Q: What does scalar-relativistic Hartree-Fock give for an isolated pair of neutral Ga and Os atoms (lowest electronic state found, relative to the separate atoms) (remark: not checked against measurements)?
A: The interatomic potential energy U(r) at r = 0.8 Å is 466.2 eV and the interatomic potential energy U(r) at r = 0.9 Å is 283.1 eV.

Task: estimate the scalar-relativistic r2SCAN result for an isolated neutral Li–Os atom pair (lowest-lying state found, measured from the free-atom dissociation limit) (remark: not checked against measurements; lacks spin-orbit coupling, which matters here).
Answer: interatomic potential energy U(r) at r = 1.3 Å 6.908 eV, interatomic potential energy U(r) at r = 1.4 Å 4.176 eV, interatomic potential energy U(r) at r = 1.5 Å 2.322 eV, interatomic potential energy U(r) at r = 1.6 Å 0.989 eV, interatomic potential energy U(r) at r = 1.8 Å -0.725 eV and interatomic potential energy U(r) at r = 2 Å -1.589 eV

Q: What does scalar-relativistic LDA give for an isolated neutral Fe–Te atom pair (lowest-lying state found, measured from the free-atom dissociation limit) (remark: not checked against measurements)?
A: The interatomic potential energy U(r) at r = 0.3 Å is 8439.8 eV, the interatomic potential energy U(r) at r = 0.35 Å is 5699.0 eV, the interatomic potential energy U(r) at r = 0.4 Å is 3983.1 eV, the interatomic potential energy U(r) at r = 0.45 Å is 2873.1 eV, the interatomic potential energy U(r) at r = 0.5 Å is 2069.1 eV and the interatomic potential energy U(r) at r = 0.6 Å is 1103.1 eV.

Q: What does scalar-relativistic r2SCAN give for an isolated neutral P–Rh atom pair (lowest-lying state found, measured from the free-atom dissociation limit) (remark: not checked against measurements)?
A: The interatomic potential energy U(r) at r = 0.5 Å is 1246.4 eV, the interatomic potential energy U(r) at r = 0.6 Å is 712.7 eV, the interatomic potential energy U(r) at r = 0.7 Å is 432.7 eV, the interatomic potential energy U(r) at r = 0.8 Å is 268.8 eV, the interatomic potential energy U(r) at r = 0.9 Å is 163.6 eV and the interatomic potential energy U(r) at r = 1 Å is 97.85 eV.

Q: What does scalar-relativistic CCSD(T) give for an isolated pair of neutral Cs and Ta atoms (lowest electronic state found, relative to the separate atoms) (remark: not checked against measurements)?
A: The interatomic potential energy U(r) at r = 0.4 Å is 8536.6 eV, the interatomic potential energy U(r) at r = 0.8 Å is 795.8 eV, the interatomic potential energy U(r) at r = 0.9 Å is 497.1 eV, the interatomic potential energy U(r) at r = 1 Å is 321.1 eV and the interatomic potential energy U(r) at r = 1.1 Å is 211.3 eV.

Task: estimate the scalar-relativistic MP2 result for an isolated neutral Ge–Re atom pair (lowest-lying state found, measured from the free-atom dissociation limit) (remark: not checked against measurements).
Answer: interatomic potential energy U(r) at r = 0.9 Å 287.0 eV

Q: What does scalar-relativistic PBE0 give for an isolated neutral Te–Cs atom pair (lowest-lying state found, measured from the free-atom dissociation limit) (remark: not checked against measurements)?
A: The interatomic potential energy U(r) at r = 0.35 Å is 10175.5 eV, the interatomic potential energy U(r) at r = 0.4 Å is 7120.2 eV, the interatomic potential energy U(r) at r = 0.45 Å is 5107.9 eV, the interatomic potential energy U(r) at r = 0.5 Å is 3763.1 eV, the interatomic potential energy U(r) at r = 0.6 Å is 2089.7 eV and the interatomic potential energy U(r) at r = 0.7 Å is 1256.3 eV.

Task: estimate the scalar-relativistic Hartree-Fock result for an isolated pair of neutral Ge and Ir atoms (lowest electronic state found, relative to the separate atoms) (remark: not checked against measurements; lacks spin-orbit coupling, which matters here).
Answer: interatomic potential energy U(r) at r = 1.6 Å 10.78 eV, interatomic potential energy U(r) at r = 1.8 Å 2.797 eV and interatomic potential energy U(r) at r = 2 Å -0.181 eV

Task: estimate the scalar-relativistic PBE0 result for an isolated neutral He–Zr atom pair (lowest-lying state found, measured from the free-atom dissociation limit) (remark: not checked against measurements).
Answer: interatomic potential energy U(r) at r = 0.3 Å 725.4 eV, interatomic potential energy U(r) at r = 0.35 Å 523.1 eV, interatomic potential energy U(r) at r = 0.4 Å 383.6 eV, interatomic potential energy U(r) at r = 0.45 Å 284.0 eV, interatomic potential energy U(r) at r = 0.5 Å 212.5 eV and interatomic potential energy U(r) at r = 0.6 Å 123.3 eV

Q: What does scalar-relativistic PBE0 give for an isolated neutral Br–Hf atom pair (lowest-lying state found, measured from the free-atom dissociation limit) (remark: not checked against measurements)?
A: The interatomic potential energy U(r) at r = 0.35 Å is 8632.6 eV, the interatomic potential energy U(r) at r = 0.4 Å is 5870.4 eV, the interatomic potential energy U(r) at r = 0.45 Å is 4132.0 eV, the interatomic potential energy U(r) at r = 0.5 Å is 2973.6 eV, the interatomic potential energy U(r) at r = 0.6 Å is 1562.6 eV and the interatomic potential energy U(r) at r = 0.7 Å is 866.3 eV.

Q: What does scalar-relativistic Hartree-Fock give for an isolated neutral Se–W atom pair (lowest-lying state found, measured from the free-atom dissociation limit) (remark: not checked against measurements; lacks spin-orbit coupling, which matters here)?
A: The interatomic potential energy U(r) at r = 1.6 Å is 14.14 eV, the interatomic potential energy U(r) at r = 1.8 Å is 4.295 eV, the interatomic potential energy U(r) at r = 2 Å is 0.180 eV and the interatomic potential energy U(r) at r = 2.2 Å is -1.213 eV.

Task: estimate the scalar-relativistic LDA result for an isolated neutral Be–C atom pair (lowest-lying state found, measured from the free-atom dissociation limit) (remark: not checked against measurements).
Answer: interatomic potential energy U(r) at r = 0.6 Å 45.91 eV, interatomic potential energy U(r) at r = 0.7 Å 29.66 eV, interatomic potential energy U(r) at r = 0.8 Å 19.01 eV, interatomic potential energy U(r) at r = 0.9 Å 11.52 eV, interatomic potential energy U(r) at r = 1 Å 6.447 eV and interatomic potential energy U(r) at r = 1.1 Å 2.795 eV

Task: estimate the scalar-relativistic Hartree-Fock result for an isolated neutral Co–Cd atom pair (lowest-lying state found, measured from the free-atom dissociation limit) (remark: not checked against measurements).
Answer: interatomic potential energy U(r) at r = 1.3 Å 45.55 eV, interatomic potential energy U(r) at r = 1.4 Å 31.10 eV, interatomic potential energy U(r) at r = 1.5 Å 21.30 eV, interatomic potential energy U(r) at r = 1.6 Å 14.80 eV, interatomic potential energy U(r) at r = 1.8 Å 7.628 eV and interatomic potential energy U(r) at r = 2 Å 4.197 eV

Task: estimate the scalar-relativistic MP2 result for an isolated pair of neutral K and Ru atoms (lowest electronic state found, relative to the separate atoms) (remark: not checked against measurements).
Answer: interatomic potential energy U(r) at r = 0.3 Å 5886.8 eV, interatomic potential energy U(r) at r = 0.35 Å 4050.4 eV, interatomic potential energy U(r) at r = 0.4 Å 2807.4 eV, interatomic potential energy U(r) at r = 0.45 Å 2014.1 eV, interatomic potential energy U(r) at r = 0.5 Å 1485.8 eV and interatomic potential energy U(r) at r = 0.6 Å 857.7 eV

Q: What does scalar-relativistic MP2 give for an isolated neutral O–Ge atom pair (lowest-lying state found, measured from the free-atom dissociation limit) (remark: not checked against measurements)?
A: The interatomic potential energy U(r) at r = 0.45 Å is 700.2 eV, the interatomic potential energy U(r) at r = 0.5 Å is 508.8 eV, the interatomic potential energy U(r) at r = 0.6 Å is 285.3 eV, the interatomic potential energy U(r) at r = 0.7 Å is 169.8 eV, the interatomic potential energy U(r) at r = 0.8 Å is 102.3 eV and the interatomic potential energy U(r) at r = 0.9 Å is 58.15 eV.

Q: What does scalar-relativistic MP2 give for an isolated neutral Hg–Tl atom pair (lowest-lying state found, measured from the free-atom dissociation limit) (remark: not checked against measurements)?
A: The interatomic potential energy U(r) at r = 0.45 Å is 8382.7 eV, the interatomic potential energy U(r) at r = 0.9 Å is 645.7 eV, the interatomic potential energy U(r) at r = 1 Å is 409.5 eV and the interatomic potential energy U(r) at r = 1.1 Å is 264.8 eV.

Task: estimate the scalar-relativistic LDA result for an isolated neutral Br–Y atom pair (lowest-lying state found, measured from the free-atom dissociation limit) (remark: not checked against measurements).
Answer: interatomic potential energy U(r) at r = 1.3 Å 54.04 eV, interatomic potential energy U(r) at r = 1.4 Å 35.62 eV, interatomic potential energy U(r) at r = 1.5 Å 22.45 eV, interatomic potential energy U(r) at r = 1.6 Å 13.35 eV, interatomic potential energy U(r) at r = 1.8 Å 2.619 eV and interatomic potential energy U(r) at r = 2 Å -2.447 eV

Task: estimate the scalar-relativistic LDA result for an isolated neutral K–Hg atom pair (lowest-lying state found, measured from the free-atom dissociation limit) (remark: not checked against measurements).
Answer: interatomic potential energy U(r) at r = 2.2 Å 2.379 eV, interatomic potential energy U(r) at r = 2.4 Å 1.145 eV, interatomic potential energy U(r) at r = 2.6 Å 0.460 eV, interatomic potential energy U(r) at r = 2.8 Å 0.088 eV, interatomic potential energy U(r) at r = 3 Å -0.103 eV and interatomic potential energy U(r) at r = 3.25 Å -0.203 eV

Task: estimate the scalar-relativistic r2SCAN result for an isolated neutral S–Fe atom pair (lowest-lying state found, measured from the free-atom dissociation limit) (remark: not checked against measurements).
Answer: interatomic potential energy U(r) at r = 1.8 Å -3.445 eV

Task: estimate the scalar-relativistic LDA result for an isolated pair of neutral Mo and Pd atoms (lowest electronic state found, relative to the separate atoms) (remark: not checked against measurements).
Answer: interatomic potential energy U(r) at r = 2.2 Å -2.661 eV

Q: What does scalar-relativistic MP2 give for an isolated neutral Rh–Tl atom pair (lowest-lying state found, measured from the free-atom dissociation limit) (remark: not checked against measurements; lacks spin-orbit coupling, which matters here)?
A: The interatomic potential energy U(r) at r = 1.1 Å is 193.3 eV, the interatomic potential energy U(r) at r = 1.2 Å is 125.5 eV, the interatomic potential energy U(r) at r = 1.3 Å is 81.23 eV, the interatomic potential energy U(r) at r = 1.4 Å is 51.86 eV, the interatomic potential energy U(r) at r = 1.5 Å is 32.28 eV and the interatomic potential energy U(r) at r = 1.6 Å is 19.51 eV.

Task: estimate the scalar-relativistic CCSD(T) result for an isolated neutral W–Pb atom pair (lowest-lying state found, measured from the free-atom dissociation limit) (remark: not checked against measurements; lacks spin-orbit coupling, which matters here).
Answer: interatomic potential energy U(r) at r = 2.2 Å -0.223 eV, interatomic potential energy U(r) at r = 2.4 Å -1.555 eV and interatomic potential energy U(r) at r = 2.6 Å -2.009 eV

Task: estimate the scalar-relativistic MP2 result for an isolated neutral Co–Nb atom pair (lowest-lying state found, measured from the free-atom dissociation limit) (remark: not checked against measurements).
Answer: interatomic potential energy U(r) at r = 0.3 Å 7269.0 eV, interatomic potential energy U(r) at r = 0.35 Å 4848.9 eV, interatomic potential energy U(r) at r = 0.4 Å 3378.9 eV, interatomic potential energy U(r) at r = 0.45 Å 2412.8 eV, interatomic potential energy U(r) at r = 0.5 Å 1760.3 eV and interatomic potential energy U(r) at r = 0.6 Å 985.6 eV

Q: What does scalar-relativistic CCSD(T) give for an isolated neutral S–Cd atom pair (lowest-lying state found, measured from the free-atom dissociation limit) (remark: not checked against measurements)?
A: The interatomic potential energy U(r) at r = 0.25 Å is 8199.9 eV, the interatomic potential energy U(r) at r = 0.3 Å is 5466.0 eV, the interatomic potential energy U(r) at r = 0.35 Å is 3782.9 eV, the interatomic potential energy U(r) at r = 0.4 Å is 2647.2 eV, the interatomic potential energy U(r) at r = 0.45 Å is 1903.5 eV and the interatomic potential energy U(r) at r = 0.5 Å is 1406.6 eV.

Q: What does scalar-relativistic CCSD(T) give for an isolated pair of neutral S and Lu atoms (lowest electronic state found, relative to the separate atoms) (remark: not checked against measurements; less sure, as one determinant describes the pair poorly)?
A: The interatomic potential energy U(r) at r = 1.1 Å is 77.52 eV and the interatomic potential energy U(r) at r = 1.2 Å is 50.01 eV.

Q: What does scalar-relativistic ωB97M-V give for an isolated pair of neutral Si and Ni atoms (lowest electronic state found, relative to the separate atoms) (remark: not checked against measurements)?
A: The interatomic potential energy U(r) at r = 1.8 Å is -1.890 eV.

Q: What does scalar-relativistic Hartree-Fock give for an isolated neutral V–Lu atom pair (lowest-lying state found, measured from the free-atom dissociation limit) (remark: not checked against measurements)?
A: The interatomic potential energy U(r) at r = 2.2 Å is 1.481 eV.

Q: What does scalar-relativistic Hartree-Fock give for an isolated neutral Te–W atom pair (lowest-lying state found, measured from the free-atom dissociation limit) (remark: not checked against measurements; lacks spin-orbit coupling, which matters here)?
A: The interatomic potential energy U(r) at r = 1.8 Å is 11.75 eV, the interatomic potential energy U(r) at r = 2 Å is 3.999 eV, the interatomic potential energy U(r) at r = 2.2 Å is 0.602 eV and the interatomic potential energy U(r) at r = 2.4 Å is -0.738 eV.

Q: What does scalar-relativistic MP2 give for an isolated neutral Be–Ta atom pair (lowest-lying state found, measured from the free-atom dissociation limit) (remark: not checked against measurements)?
A: The interatomic potential energy U(r) at r = 0.15 Å is 8659.3 eV, the interatomic potential energy U(r) at r = 0.2 Å is 4771.6 eV, the interatomic potential energy U(r) at r = 0.25 Å is 2889.2 eV, the interatomic potential energy U(r) at r = 0.3 Å is 1881.3 eV, the interatomic potential energy U(r) at r = 0.35 Å is 1281.2 eV and the interatomic potential energy U(r) at r = 0.4 Å is 895.1 eV.

Q: What does scalar-relativistic MP2 give for an isolated neutral H–Ta atom pair (lowest-lying state found, measured from the free-atom dissociation limit) (remark: not checked against measurements)?
A: The interatomic potential energy U(r) at r = 0.3 Å is 491.1 eV, the interatomic potential energy U(r) at r = 0.35 Å is 336.1 eV and the interatomic potential energy U(r) at r = 0.4 Å is 238.2 eV.

Q: What does scalar-relativistic MP2 give for an isolated neutral Mo–Tc atom pair (lowest-lying state found, measured from the free-atom dissociation limit) (remark: not checked against measurements; less sure, as one determinant describes the pair poorly)?
A: The interatomic potential energy U(r) at r = 0.8 Å is 520.4 eV.

Q: What does scalar-relativistic r2SCAN give for an isolated pair of neutral Ar and Au atoms (lowest electronic state found, relative to the separate atoms) (remark: not checked against measurements)?
A: The interatomic potential energy U(r) at r = 0.3 Å is 8229.3 eV, the interatomic potential energy U(r) at r = 0.35 Å is 5537.9 eV, the interatomic potential energy U(r) at r = 0.4 Å is 3837.5 eV, the interatomic potential energy U(r) at r = 0.45 Å is 2717.1 eV, the interatomic potential energy U(r) at r = 0.5 Å is 1970.8 eV and the interatomic potential energy U(r) at r = 0.6 Å is 1108.6 eV.